crystal & space group & system & method & remark & result \\
\hline
La$_{3}$N$_{3}$P$_{2}$Pt$_{2}$ & I4/mmm & in the unit cell of La$_{3}$Ni$_{2}$N$_{3}$P$_{2}$ & HISS & - & calculated band gap 0.00 eV \\
OsTa$_{3}$ & Pm$\bar{3}$n & +1.5% [110] uniaxial strain & BLYP & - & calculated band gap 0.00 eV \\
AgAuPd$_{2}$Sn$_{2}$ & P3m1 & - & r2SCAN meta-GGA & - & density of electronic states g(E) within roughly 0.2 eV on either side of the Fermi level 0.318 states/eV per atom \\
AgBaN & C2/c & +2.4% [010] uniaxial strain & r2SCAN meta-GGA & - & maximum distance from Ba to its first-shell neighbors 2.963 Å; mean transverse normal strain -0.806 % \\
VTi2S2Se4 & P3m1 & on the lattice of TaTi2S2Se4 & rev-vdW-DF2 & - & magnetic moment 0.08 μ_B/atom \\
Ag$_{3}$SSe$_{3}$Ta & R3m & under biaxial strain of +2% in the (11$\bar{2}$0) plane & r2SCAN meta-GGA & - & m$_{e}$* 0.50 m_e \\
ordered Zr$_{0.25}$Ti$_{0.75}$S$_{0.25}$Se$_{1.75}$ & Cm & - & rev-vdW-DF2 & - & ΔE$_{f}$ -1.23 eV per atom \\
NiPd$_{2}$ & I4/mmm & FM & GGA-PBEsol & - & ΔE$_{f}$ 0.01 eV per atom \\
In$_{2}$O$_{6}$PbZr & R3 & in the unit cell of Sc$_{2}$PbZrO$_{6}$ & QSGW & - & calculated band gap 4.69 eV \\
Lu2Bi4O9 & C2 & on the lattice of La2Bi4O9 & EV93 & doubtful & hole effective mass (harmonic mean over directions) 3.036 m_e \\
S$_{7}$Sn$_{3}$TeTi & P3m1 & - & r2SCAN+rVV10 & - & ΔE$_{f}$ -0.71 eV per atom \\
In$_{7}$Pt$_{4}$Rh$_{2}$Sn & Pm & uniaxial [100] strain of +1.6%, laterally clamped & HSE12 & - & density of electronic states g(E) within roughly 0.4 eV on either side of the Fermi level 0.383 states/eV per atom \\
Pd5Ge & Cmme & - & vdW-DF3-opt1 & - & volume 14.7 Å³/atom \\
AsLiSSe & Cm & under biaxial strain of -1% in the (100) plane & HSE06 hybrid DFT & - & photon energy at which the absorption coefficient reaches 10 μm⁻¹ 0.939 eV; optical reflectivity at a wavelength of 589 nm 43.70 %; real part of the complex refractive index at 589 nm 3.394; extinction coefficient κ (λ = 589 nm) 2.192; real part of the complex refractive index at 193 nm 2.425; extinction coefficient κ (λ = 193 nm) 1.448 \\
C5H5FIN & P21/m & - & HSE06+D3 & doubtful & m$_{e}$* 2.42 m_e \\
CoNi$_{3}$ & I4/mmm & - & HSE06 hybrid DFT & doubtful: it includes the strain energy of another functional's geometry & ΔE$_{f}$ -0.09 eV per atom \\